When Ag₃Cu(11-20) (P-6m2) (8.4 Å thick layer) is calculated with HSEsol, the computed energy band gap is 0.0 eV.
We ran r2SCAN on a (010) thin film of TiRh₂ (approx. thickness 8 Å, Ir instead of the outermost Rh) and found that its computed energy band gap is 0.0 eV.
When a sheet of Mo2SSe2Te (Cm) (2 layers) is calculated with HSE06+D3, the computed energy band gap is 1.7 eV.
We ran SG4 on PdAu₂ (R-3m) and found that its computed energy band gap is 0.0 eV.
When a (100) film of LaPdGaAl2 (about 9 Å thick ({100} on the underlying tetragonal axes), with Tl for the outermost Al) is calculated with LDA, the computed energy band gap is 0.0 eV.
We ran HSE06 on HfFe₄Ge₆(001) (I-42m) (4.3 Å thick layer) and found that its computed energy band gap is 0.0 eV.
When In₂CS (P-4m2) is calculated with r2SCAN, the computed energy band gap is 0.7 eV.
We ran HSE06 on Ga₅As₄Sb(100) (I-4) (18.2 Å thick layer) and found that its computed energy band gap is 1.6 eV.
We ran HSE06 on Ir₂Pt(0001) (P-3m1) (6.7 Å thick layer) and found that its computed energy band gap is 0.0 eV.
We ran HSE06 on LaNiAu₂(001) (Cmcm) (15.0 Å thick layer) and found that its computed energy band gap is 0.0 eV.
When Lu₂NbVO₈ (C2) is calculated with HSE06, the computed energy band gap is 4.2 eV.
We ran HSE06 on Sn₂Ge₃STe₄ (Cm) (remark: doubtful: the cells may differ in a second way, such as a distortion that only some of them made, so their differences needn't come from the stated change) and found that its computed energy band gap is 0.5 eV.
When ScAlO₃ perovskite(100) (Pnma) (10.4 Å thick layer) is calculated with WC, the computed energy band gap is 3.4 eV.
When PdAu₃Sn₆(001) (P2₁/c) (4.8 Å thick layer) is calculated with BEEF-vdW, the computed energy band gap is 0.0 eV.
We ran OFR2 on Zr₂RhAu₆ (C2/m) and found that its computed energy band gap is 0.0 eV.
We ran HSE12 on PtPd (P-6m2) and found that its computed energy band gap is 0.0 eV.
When NbRh₂Al₃ (P4/mmm) is calculated with HSE06, the computed energy band gap is 0.0 eV.
We ran HSE06 on CaZnAsH (Cmc21) and found that its computed energy band gap is 1.7 eV.
We ran BEEF-vdW on FeCo₄ (R-3m) and found that its computed energy band gap is 0.0 eV.
When CuNb₂O₆(100) (P-1) (10.9 Å thick layer) is calculated with HSE06 (remark: not the ground state), the computed energy band gap is 3.2 eV. When bulk CuNb2O6 (phase not stated) is measured, the band gap is 1.9 eV.
We ran PBEsol on Sb₅Se₅S₂(100) (C2/m) (6.6 Å thick layer) and found that its computed energy band gap is 0.0 eV.
We ran PBEsol on a (001) thin film of YS (thickness ≈ 11 Å) and found that its computed energy band gap is 0.0 eV.
When InAg₆Ga (P4/mmm) is calculated with rVV10, the computed energy band gap is 0.0 eV.
When a (100) thin film of Ba₂In₃Bi₂ (approximately 12 Å thick, indexed in the ordered unit cell, with Sb on the outermost Bi sites) is calculated with r2SCAN, the computed energy band gap is 0.0 eV.
When AgCuO₂(010) (P2₁/c) (4.9 Å thick layer) is calculated with PBEsol+DMFT, the computed energy band gap is 0.0 eV.
When Mg₈Ag₂In(010) (Imm2) (21.3 Å thick layer) is calculated with optB86b-vdW, the computed energy band gap is 0.0 eV.
When the (11-20) surface of NiAgF2 (R-3m) (5.8 Å film) is calculated with AM05, the computed energy band gap is 0.0 eV.
When V₃S₂ (I4/mmm) is calculated with rev-vdW-DF2, the computed energy band gap is 0.0 eV.
When the (11-20) surface of Sr2PtAl (R3m) (6.5 Å film) is calculated with MS-B86bl, the computed energy band gap is 0.0 eV.
When HfTi₃C₂As₂ (P3m1) is calculated with HSE06, the computed energy band gap is 0.0 eV.
We ran HSE06 on a (110) thin film of VPd₂Cu (thickness ≈ 8 Å) and found that its computed energy band gap is 0.0 eV.
We ran HSE06 on AuCu₂(110) (I4/mmm) (8.6 Å thick layer) and found that its computed energy band gap is 0.0 eV.